Task: estimate the r²SCAN result for H on O's site in tetragonal PbTiO3 (P4mm) (on the 1b site with 1 Ti neighbours at a mean 1.76 Å).
Answer: distance from the H atom to its nearest neighbour, Ti (charge +1) 1.79 Å, displacement of the H atom from the lattice site (charge +1) 0.28 Å, distance from the H atom to its nearest neighbour, Ti (charge 0) 1.88 Å and displacement of the H atom from the lattice site (charge 0) 0.12 Å

Task: estimate the r²SCAN result for the H_{O} defect in rutile titanium dioxide (P4_2/mnm).
Answer: distance from the H atom to its nearest neighbour, Ti (charge 0) 2.01 Å and displacement of the H atom from the lattice site (charge 0) 0.04 Å